Simulation summary

Within GGA-PBEsol, a (001) film of Sc2TaNbGe2 (about 15 Å thick) is found to have a mean density of states in a window of roughly ±0.2 eV centred on EF of 0.873 states/eV per atom.